{"formula": "free-standing (-111) slab of monoclinic (P21/c) HfO2 with 6 cation layers", "case": "with 2 H2O taken up on each face, doped with 1 La for Hf and 1 interstitial H per 44 Å² cell, dopants in the outermost cation layer", "xc": "r2SCAN+rVV10", "remark": "not checked against measurements", "mean change on doping in the bond vectors of cation layer 1, counted from the face near the dopants [Å]": 0.38, "mean change on doping in the bond vectors of cation layer 2, counted from the face near the dopants [Å]": 0.07, "mean change on doping in the bond vectors of cation layer 3, counted from the face near the dopants [Å]": 0.02, "mean change on doping in the bond vectors of cation layer 4, counted from the face near the dopants [Å]": 0.01, "mean change on doping in the bond vectors of cation layer 5, counted from the face near the dopants [Å]": 0.00, "mean change on doping in the bond vectors of cation layer 6, counted from the face near the dopants [Å]": 0.00}
{"formula": "a regular Si-Si bond with added F near the interface of SiO2 on Si0.75Ge0.25(001) strained to Si", "case": "1.6 Å into the Si0.75Ge0.25 from interface 1", "xc": "HISS", "remark": "one site in one model; shallow levels aren't counted; its depth differs with its charge", "stable charge state at the VBM of Si0.75Ge0.25 [e]": 1, "stable charge state at the CBM of Si0.75Ge0.25 [e]": -1}
{"formula": "4H-SiC", "case": "complex formed by a Si antisite on the C site and vanadium replacing Si, 4H polytype, charge 0, spin 1/2, on the quasi-cubic site of C and the quasi-cubic site of Si, about C1 symmetry, nucleus: Si with 3 C at 1.88 to 1.89 Å and 1 Si at 2.19 Å, 3.77 Å from the atom with the most spin", "xc": "r2SCAN on HSE06 geometries", "Voronoi spin population of the atom [electrons]": 0.011}
{"formula": "conversion of the ring species cyclo[CCH(O)CHCHCH]* to cyclo[C(O)CCHCHCH]* with release of H* onto Cu(111)", "xc": "harmonic transition-state theory on optB88-vdW//rev-vdW-DF2", "remark": "the same calculation in rev-vdW-DF2 missed its lab check on barriers", "log₁₀ of the forward rate constant kf (s⁻¹) at 200 °C": 9.2, "log₁₀ of the forward rate constant kf (s⁻¹) at 300 °C": 10.0, "log₁₀ of the forward rate constant kf (s⁻¹) at 400 °C": 10.5, "base-10 logarithm of the per-site reverse rate constant in s⁻¹ at 300 °C and unit coverages": 7.9}
{"formula": "Y–O bond cleavage in YF2(H2O)-OY(OH)2(H2O) (a cluster model of Y2O3) by HCl in aqueous solution", "case": "3 extra explicit H2O, [etchant] = 1 M (pre-associated), not the lowest path found, metal first coordinates the incoming group", "xc": "PBE0-D3(BJ)/SMD//B3LYP-D4", "remark": "this method missed its lab check; the metal has fewer neighbors than in many solids, so may react far more easily than its film; the metal may hold too few waters; ωB97M-V's barriers on metals are below measured ones; forms with a further bridge, which can be much lower, were left out", "largest free energy barrier at 25 °C measured from the reactants or any preceding minimum [kJ mol⁻¹]": 39.6}
{"formula": "amorphous Al2O3 film on amorphous InGaZnO4", "case": "O atom (bonded to 1 Ga at 1.81 Å, 1 In at 2.06 Å and 1 Zn at 2.08 Å; 4.4 Å from the defect's centre; 4.9 Å into the amorphous InGaZnO4 from the interface) at a Ga vacancy with added 2 H (charge +1; 2.0 Å into the amorphous InGaZnO4 from the interface) in a stack", "xc": "r2SCAN ΔSCF on HSE06 geometries", "remark": "atoms' shifts narrowly missed their lab check; one small model of the interface; includes a wider rearrangement of the stack", "EB − ⟨EB⟩ for O 1s (average taken inside the amorphous InGaZnO4 without the defect) [eV]": -0.24}
{"formula": "Mo(CO)6 adsorbed on bare wurtzite ZnO(10-10)", "case": "coverage 0.75 per nm², intact", "xc": "r2SCAN+rVV10", "Q_Bader(adsorbate), net [e]": -0.03, "adsorption-induced vacuum level shift [eV]": -0.16}
{"formula": "cubic Mo", "sg": "Im-3m, no. 229", "case": "Ta-N pair (Ta on Mo's site and interstitial N), supercell of 108 sites, pair distance 2.19 Å, 4 shared host neighbours, N with 5 neighbouring Mo", "xc": "RPBE on rescaled r2SCAN geometries", "remark": "not checked against measurements", "Eb (positive if bound) [eV]": 0.233}
{"formula": "quartz-type GeO2", "case": "missing Ge atom, total magnetization (μB): 0 for q = 0, 1 for q = -1, metastable minimum for q = -1", "xc": "HSE06", "remark": "one charge is never the lowest (negative U)", "total mass-weighted distortion ΔQ (0/-1) [amu^½ Å]": 6.46, "largest atom displacement on changing charge state, 0/-1 [Å]": 0.39}
{"formula": "complex formation step HfF4(H2O)4 + F⁻ ⇄ HfF5(H2O)2⁻ + 2 H2O in aqueous medium", "xc": "ωB97M-V/SMD//B3LYP-D4 with no outer waters", "remark": "this method missed its lab check; the method's mean absolute error on like measurements is 9.3 log units", "log10 of the complex formation constant at 25 °C": 20.0, "standard Gibbs free energy of reaction at 25 °C [kJ mol⁻¹]": -114.0}
{"formula": "6-layer WS2 in AbA BcB CaC BcB CaC AbA stacking", "case": "bottom-up stacking notation, uppercase anions", "xc": "optB86b-vdW", "remark": "not checked against measurements; this method probably binds layers somewhat too strongly", "Eb per interface [meV/Å^2]": 25.14}
{"formula": "amorphous Ga-Zn mixed oxide with a molar Ga-to-Zn ratio of 2:1", "case": "Ga atom (bonded to 4 O at 1.81 to 1.91 Å) (the higher in coupling of 2 such), no defects, quench #7", "xc": "r2SCAN with semicore states", "remark": "such values missed their lab check; a learned potential made the glass", "gallium-71 quadrupolar coupling C_Q [MHz]": 16.7}
{"formula": "(2×1)-reconstructed Si(100) surface with each dimer capped by one NH2 and one H and all NH2 on the same side of the row", "case": "band of the skeletal bend at N bonded to two C and Hf (mixed with the skeletal bend at Hf bonded to five N; 3 modes per cell) at the reacting site after the step N-H* + Hf(NEtMe)4 → N-Hf(NEtMe)3* + HNEtMe, cell area 1.2 nm²", "xc": "PBEsol", "remark": "not checked against measurements; the product may have lower forms; rough, from few k-points", "IR intensity per cell summed over both in-plane directions [km/mol]": 31}
{"formula": "amorphous Hf0.5Zr0.5O2 on amorphous SiO2", "case": "O atom (bonded to 1 Si at 1.65 Å and 2 Hf at 2.09 to 2.58 Å; 3.5 Å from the defect's centre; 0.9 Å into the amorphous SiO2 from the interface) at interstitial H (charge +1; 2.0 Å into the amorphous SiO2 from the interface) in a stack", "xc": "PBEsol ΔSCF on HSE06 geometries", "remark": "atoms' shifts narrowly missed their lab check; one small model of the interface; includes this model's interface dipole", "final-state relaxation component of the oxygen 1s photoemission shift from the average line inside the amorphous Hf0.5Zr0.5O2 before the defect is introduced [eV]": 0.74}
{"formula": "gaseous Sn(C6H11S)4 (C6H11S has SMILES [S-]C1CCCCC1)", "case": "from the crystal with space group P42/n, 2 formula units per primitive cell", "xc": "rev-vdW-DF2", "minimum harmonic wave number [cm-1]": 11}
{"formula": "hydroxyl-covered hexagonal La2O3(0001) bearing 10.0 OH groups per square nanometer", "case": "Cl atom (bonded to La of the surface; accepting 3 H bonds from O) of reacted Cl2 (split into 2 × Cl (on La)), at a coverage of 0.83/nm²", "xc": "r2SCAN ΔSCF on r2SCAN+rVV10 geometries", "remark": "its lab check passed, but had no case like this; one of several forms of this termination; the surface is metastable, as it has a lower form; other products may be lower; a little less sure, as it converged slowly", "Cl 2p3/2 core-level binding energy (CLBE, from the surface's pre-adsorption vacuum level, aligned to one measured peak) [eV]": 201.05}
{"formula": "BN", "sg": "F-43m", "case": "cleavage on the (111) plane, cut between atomic planes 1.56 Å apart, with B outermost on one side and N on the other", "xc": "PBEsol on rescaled r2SCAN geometries", "remark": "not checked against measurements", "peak cohesive stress in unrelaxed cleavage, approximated by the stress at r2SCAN's peak-stress opening [GPa]": 98.4}
{"formula": "the reaction Si2H6* + Cl* → SiH3SiH2* + HCl* on Co/Si-terminated CoSi(100) precovered with 8.5 Cl per nm²", "case": "1.17 nm² cell", "xc": "rev-vdW-DF2", "remark": "the surface itself rearranges; the layer rearranges into a higher form than its reference, and a lower one may exist", "length of the breaking Si-H bond in the transition state [Å]": 2.26, "H···Cl distance in the TS geometry (bond making) [Å]": 1.47, "transition-state imaginary-mode wavenumber with immobile slab atoms, sign dropped [cm-1]": 216, "q_ads(TS), net Bader charge [e]": -0.02, "ZPE correction to Ea,fwd [eV]": -0.07}
{"formula": "bare AlN(10-10) surface", "case": "F atom (bonded to C; F-C 1.34 Å; one of 6 alike) of intact adsorbed octafluorocyclobutane, at a coverage of 1.08/nm²", "xc": "HSE06 ΔSCF on r2SCAN+rVV10 geometries", "remark": "not checked against measurements; less sure, as electrons probably drifted into a level that the hole pulls down", "F 1s binding energy shift relative to F bonded to C in gas-phase C4F8 [eV]": -0.50}
{"formula": "hydroxylated (101) face of α-cristobalite SiO2 with 4.9 OH nm⁻² present as single silanols", "case": "band of the O-H stretch of weakly hydrogen-bonded OH bonded to Si (2 modes per cell) at the reacting site before the step B-O-H* + HfCl4 → B-O-HfCl3* + HCl (earlier: BCl3 binds at O-H and loses Cl as HCl, then H2O replaces the grafted group's Cl with OH, releasing HCl (twice)), cell area 1.6 nm²", "xc": "r2SCAN+rVV10", "remark": "not checked against measurements", "IIR per cell (E ⊥ surface) [km/mol]": 8.8}
{"formula": "bare In0.5Ga0.5As(110)", "case": "surface Ga atom (bonded to 3 As, and to F of the adsorbate; 2.7 Å below the adsorbate-free surface's top heavy atom) beside reacted NF3 (split into F2N (on As) and F (on Ga and In)), coverage 0.69 per nm²", "xc": "r2SCAN ΔSCF on r2SCAN+rVV10 geometries", "remark": "its lab check passed, but had no case like this; the alloy is an ordered stand-in; its calibration, in a metal, may not carry over; other products may be lower", "Ga 2p3/2 core-level binding energy (CLBE, from the surface's pre-adsorption vacuum level, aligned to one measured peak) [eV]": 1122.09}
{"formula": "amorphous In-Ga mixed oxide with a molar In-to-Ga ratio of 1:1", "case": "O atom (bonded to 3 In; 2.76 Å from the defect) at interstitial H (charge -1; as a hydroxyl; nearest metals Ga at 2.3 Å, In at 2.6 Å, In at 2.7 Å, Ga at 2.7 Å and Ga at 2.7 Å)", "xc": "r²SCAN", "remark": "not checked against measurements; a learned potential made the glass; metals trap two of the electrons, and in HSE06 such forms are almost never as stable as charge +1; includes a lasting rearrangement of the glass; without the cell's charged background, about 0.2 eV higher per unit of positive charge; with the core hole its sign may differ", "O 1s XPS binding energy shift (initial-state approximation) referenced to the mean of all O sites in the defect-free film [eV]": -0.34, "O 1s binding energy shift without final-state effects, relative to the same atom in the absence of the defect [eV]": 0.06}
{"formula": "hydroxylated m-HfO2(-111) slab carrying 2.3 terminal OH and 2.3 bridging OH groups per square nanometre", "case": "reaction O-H* + ZrBr4 → O-ZrBr3* + HBr (first ligand exchange), 1.31 nm² supercell", "xc": "r2SCAN+rVV10", "remark": "other bonds change too", "d(Zr–O) of the new bond in the product [Å]": 2.10}
{"formula": "decomposition of CH3CH(CH3)OH* to CH3CH(CH2)OH* + H* on the (0001) surface of ruthenium precovered with ethylbenzene at 1.3 molecules per square nanometer", "case": "1.59 nm² cell, PhEt: ethylbenzene", "xc": "rev-vdW-DF2", "remark": "this method missed its lab check on clean surfaces' barriers; the clean surface's cell may differ in width", "TS energy shift, covered minus clean surface, gas-referenced [eV]": 0.25}
{"formula": "amorphous In-Ga-Zn oxide (In:Ga:Zn = 1:3:2)", "case": "O atom (of those within 4 Å) whose 1s level changes most at an O vacancy holding one H (charge +1)", "xc": "r²SCAN", "remark": "such values missed their lab check; a learned potential made the glass; some sites include a lasting rearrangement of the glass", "unsigned ¹⁷O QCC (C_Q), avg. of 24 sites [MHz]": 4.16, "¹⁷O C_Q magnitude (min of 24 sites) [MHz]": 1.35, "¹⁷O NMR quadrupolar coupling magnitude abs(C_Q), highest of 24 sites [MHz]": 6.43, "¹⁷O C_Q magnitude std. dev. (1σ, 24 sites) [MHz]": 1.47, "¹⁷O C_Q magnitude (mean of the 6 sites with 2 Ga and 1 Zn neighbors) [MHz]": 5.11}
{"formula": "free-standing (001) slab of monoclinic (P21/c) Hf0.5Zr0.5O2 with 6 cation layers", "case": "alternating planes of hafnium and zirconium, uptake of 2 HF per 27 Å² cell on each face", "xc": "LDA on r2SCAN+rVV10 geometries", "remark": "not checked against measurements; sensitive to the arrangement of H", "unsigned vacuum potential jump ΔV_vac between opposite faces [eV]": 0.45}
{"formula": "cubic Al1 As1", "sg": "F-43m, no. 216", "case": "relaxed (111)[11-2] shear, constant hydrostatic P = 8 GPa, stress and strain measured from the pressurized state", "xc": "PBEsol", "remark": "not checked against measurements", "theoretical strength in shear τth (first local maximum of the Cauchy stress) [GPa]": 3.29, "shear strain (engineering) at peak stress [%]": 24.5}
{"formula": "bimolecular gas-phase exchange In(CH3)3 + BBr3 → In(CH3)2Br + BBr2CH3", "xc": "r2SCAN-D4//ωB97X-D3(BJ)", "remark": "not checked against measurements", "heat of reaction ΔH at 298 K [kJ mol⁻¹]": -133.9}
{"formula": "XeF2/GaN(0001) with OH and H2O on the top-layer Ga atoms in a 3:1 ratio", "case": "intact molecule, surface coverage 0.95 nm^-2", "xc": "ωB97M-V//r2SCAN+rVV10", "remark": "not checked against measurements; the slab has an unscreened polarization field; the surface is metastable, as it has a lower form; at best metastable, as a reacted form is lower in r2SCAN+rVV10", "energy of adsorption, negative when adsorption is favorable [eV]": -0.43}
{"formula": "gas-phase reaction [InMe2(OtBu)]2 → 2 InMe2(OtBu)", "xc": "a collision-limit estimate on ωB97M-V//PBE0-D3(BJ)", "remark": "not checked against measurements", "log10(k∞,max/s⁻¹) at 200 °C": -4.2, "log10(k∞,max/s⁻¹) at 300 °C": 0.0, "log10(k∞,max/s⁻¹) at 400 °C": 3.0}
{"formula": "substitutional Hf at the Ni site 0.1 Å below the Ni/Si-terminated NiSi(010) surface", "case": "b < a < c setting, Hf relaxes off-site", "xc": "rev-vdW-DF2", "remark": "metastable, as a structure with a displaced host atom lies lower", "vertical position of Hf above the clean surface's outermost atoms [Å]": 0.51, "deviation of the hafnium atom from the regular lattice position [Å]": 0.90, "minimum Hf–Si interatomic distance [Å]": 2.62, "minimum Hf–Ni interatomic distance [Å]": 2.66, "Bader charge on Hf [e]": 1.31, "maximum host-atom displacement [Å]": 0.34}
{"formula": "amorphous SiO2 film on amorphous InGaZnO4", "case": "O vacancy with added H (charge +3; 3.0 Å into the amorphous InGaZnO4 from the interface; nearest its centre are H at 0.0 Å, O at 1.0 Å and Zn at 2.4 Å) in a stack", "xc": "PBEsol on HSE06 geometries", "remark": "atoms' shifts narrowly missed their lab check; one small model of the interface; includes a wider rearrangement of the stack; an unsure alignment; atoms move off their sites; the passivant doesn't stay bonded at the defect", "initial-state O 1s XPS shift produced by the defect at a single atomic site 1.0 Å from its center [eV]": 0.99, "initial-state Zn 2p XPS shift produced by the defect at a single atomic site 2.4 Å from its center [eV]": 0.12, "initial-state Zn 2p XPS shift produced by the defect at a single atomic site 2.5 Å from its center [eV]": 0.48, "initial-state O 1s XPS shift produced by the defect at a single atomic site 2.6 Å from its center [eV]": 0.24, "initial-state In 3d XPS shift produced by the defect at a single atomic site 2.7 Å from its center [eV]": 0.92, "defect-induced O 1s core-level binding energy shift (initial-state approximation, single atom at 3.0 Å from the defect centre, 3rd highest in value of 3 groups there) [eV]": -0.60}